{"formula": "BaAl2", "sg": "I41/amd", "xc": "GGA-PBE", "net magnetization [Bohr magnetons per atom]": 0.00}
{"formula": "SnVF6", "sg": "R-3", "xc": "r2SCAN+U", "remark": "the magnetic order is undecided", "net magnetization [Bohr magnetons per atom]": 0.38}